First-principles data

According to DFT (LDA), CdSnSb2 in I-42d has a mean atomic volume of 32.8 Å^3/atom.